Computed values

compound & theory & result \\
\hline
gas-phase reaction TaHF4 + H2 → TaH2F3 + HF & ωB97X-D3(BJ) & r_Ta–H (new bond in product 1) 1.75 Å; Mayer bond order (MBO) of the newly formed Ta–H bond in the first product 0.97; Hirshfeld atomic charge of tantalum in product 1 0.84 e; d(H–F) of the new bond in the second product 0.93 Å; H-F Mayer BO (bond formed, product 2) 0.97 \\
vapor-phase ligand metathesis of TaH2(CH3)Cl2 with BH3 giving TaH3Cl2 and BH2CH3 & ωB97X-D3(BJ) & r_Ta–H (new bond in product 1) 1.73 Å; Mayer bond order (MBO) of the newly formed Ta–H bond in the first product 0.95; Hirshfeld atomic charge of tantalum in product 1 0.52 e; d(B–C) of the new bond in the second product 1.56 Å; B-C Mayer BO (bond formed, product 2) 1.16; net charge on B in the second product from Hirshfeld population analysis 0.18 e \\